formula; symmetry; case; method; result
orthorhombic Ta3As5; Pmmm, No. 47; -; PBE; "ρ_calc 11.02 g/cm3; mean nearest-neighbour distance 2.741 Å; lattice parameter along the a axis 3.278 Å; unit-cell edge length b 4.504 Å; lattice parameter c 9.364 Å; average of the 8 shortest interatomic distances from the As site 2.844 Å"
γ-Li3VO4; -; uniaxial strain ε = -1.5% along [001]; PET-OMAD-S+D3(BJ) (machine-learned potential); "strain energy Es 0.277 meV atom⁻¹; uniaxial normal stress (compression negative) -0.609 GPa"